[r2SCAN] HfTi4C2N3 in I4mm, no. 107, Nb at the Hf position (NbHf), 1 out of 5: a-axis length = 3.066 angstrom, c-axis lattice parameter = 21.72 angstrom, average nearest-neighbor distance at the 6-coordinate dopant site = 2.195 angstrom, volume change per atom = -0.510 %
[r2SCAN] Ta2O5 in Cmmm, Re substituting for Ta, 1 in 8: a-axis length = 3.850 angstrom, unit-cell parameter b = 12.96 angstrom, c-axis lattice parameter = 3.844 angstrom, average nearest-neighbor distance at the 6-coordinate dopant site = 1.950 angstrom, volume change per atom = -0.595 %
[r2SCAN] W2MoN3 in C2, no. 5: a-axis length = 8.567 angstrom, unit-cell parameter b = 4.946 angstrom, c-axis lattice parameter = 6.425 angstrom
[r2SCAN+D3(BJ)] TiSnSSe3 in P3m1, no. 156: a-axis length = 3.659 angstrom, c-axis lattice parameter = 24.25 angstrom
[r2SCAN] hexagonal WSi2, Cr at the W position (CrW), 1 out of 9: a-axis length = 4.562 angstrom, c-axis lattice parameter = 6.574 angstrom, average nearest-neighbor distance at the 10-coordinate dopant site = 2.568 angstrom, volume change per atom = -1.217 %
[r2SCAN] Ba4Rh2Ag in I-42d, no. 122, In at the Ag position (InAg), 1 out of 4: a-axis length = 9.898 angstrom, c-axis lattice parameter = 9.507 angstrom, average nearest-neighbor distance at the 8-coordinate dopant site = 3.533 angstrom, volume change per atom = 1.184 %
[r2SCAN] six-layer hexagonal BaRuO3, S at the O position (SO) (site 2 of 2), 1 out of 18: a-axis length = 5.783 angstrom, c-axis lattice parameter = 14.20 angstrom, average nearest-neighbor distance at the 2-coordinate dopant site = 2.274 angstrom, volume change per atom = 4.236 %
[PBEsol] VCoSi in P-62m, no. 189: a-axis length = 5.896 angstrom, c-axis lattice parameter = 3.495 angstrom
[r2SCAN] BaCaGa2Si2 in P63/mmc, no. 194: a-axis length = 4.175 angstrom, c-axis lattice parameter = 19.05 angstrom
[r2SCAN] Ge-III, substitutional Bi impurity (BiGe) (site 1 of 2), 1 out of 48: a-axis length = 5.997 angstrom, c-axis lattice parameter = 7.093 angstrom, average nearest-neighbor distance at the 4-coordinate dopant site = 2.758 angstrom, volume change per atom = 1.696 %
[r2SCAN] Mg4IrZn in I4/m, no. 87: a-axis length = 6.469 angstrom, c-axis lattice parameter = 10.97 angstrom
[PBEsol] KCeSe4 in P4/nbm: a-axis length = 6.255 angstrom, c-axis lattice parameter = 8.293 angstrom, mass density = 5.068 g cm⁻³, average nearest-neighbor distance ⟨d_NN⟩ = 2.701 angstrom, minimum distance between any two atoms = 2.453 angstrom
[r2SCAN] KICl2 in R-3m, no. 166, Br at the I position (BrI), 1 out of 7: a-axis length = 4.986 angstrom, c-axis lattice parameter = 23.14 angstrom, average nearest-neighbor distance at the 2-coordinate dopant site = 2.413 angstrom, volume change per atom = -0.712 %
[r2SCAN] PtNiCu2 in I-4m2, no. 119: a-axis length = 3.693 angstrom, c-axis lattice parameter = 7.188 angstrom
[r2SCAN] NiAs-type CoSb: a-axis length = 3.847 angstrom, c-axis lattice parameter = 5.156 angstrom, mass density = 9.080 g cm⁻³, average nearest-neighbor distance ⟨d_NN⟩ = 2.568 angstrom, minimum distance between any two atoms = 2.568 angstrom; vs expt.: a = 3.88 Å (NiAs type), density 8.72 g/cm³ (hexagonal)
[r2SCAN] Ir7Ga in Fm-3m, no. 225, Ni at the Ir position (NiIr) (next to 12 Ir), x_Ni = 3.57%: a-axis length = 7.666 angstrom, average nearest-neighbor distance at the 12-coordinate dopant site = 2.708 angstrom, volume change per atom = -0.664 %
[PBEsol] GdCu in Pm-3m, no. 221: a-axis length = 3.445 angstrom, mass density = 8.964 g cm⁻³, average nearest-neighbor distance ⟨d_NN⟩ = 2.984 angstrom, minimum distance between any two atoms = 2.984 angstrom; vs expt.: a = 3.501 Å (CsCl type, 298 K)
[r2SCAN] BaAgSi in P63/mmc, no. 194: a-axis length = 4.432 angstrom, c-axis lattice parameter = 9.897 angstrom, mass density = 5.392 g cm⁻³, average nearest-neighbor distance ⟨d_NN⟩ = 2.892 angstrom, minimum distance between any two atoms = 2.559 angstrom
[r2SCAN] In3Ga3Se8 in R-3m, no. 166: a-axis length = 7.988 angstrom, c-axis lattice parameter = 18.96 angstrom
[r2SCAN+D3(BJ)] WMoSe3Te in P-3m1, Sb substituting for Te, 1 in 8: a-axis length = 3.355 angstrom, c-axis lattice parameter = 26.60 angstrom, average nearest-neighbor distance at the 3-coordinate dopant site = 2.758 angstrom, volume change per atom = -0.308 %
[r2SCAN] Al2MnWO8 in Cmmm, no. 65: a-axis length = 6.215 angstrom, unit-cell parameter b = 6.473 angstrom, c-axis lattice parameter = 5.727 angstrom
[r2SCAN] NiAg8 in I4/mmm: a-axis length = 8.612 angstrom, c-axis lattice parameter = 4.000 angstrom, mass density = 10.32 g cm⁻³, average nearest-neighbor distance ⟨d_NN⟩ = 2.808 angstrom, minimum distance between any two atoms = 2.787 angstrom
[r2SCAN] BaCu2In in R-3m, no. 166, Cd at the In position (CdIn), 1 out of 8: a-axis length = 4.521 angstrom, c-axis lattice parameter = 17.00 angstrom, average nearest-neighbor distance at the 6-coordinate dopant site = 2.627 angstrom, volume change per atom = -0.260 %
[r2SCAN] MgNiO2 in Pmmm, no. 47: a-axis length = 2.954 angstrom, unit-cell parameter b = 2.956 angstrom, c-axis lattice parameter = 4.171 angstrom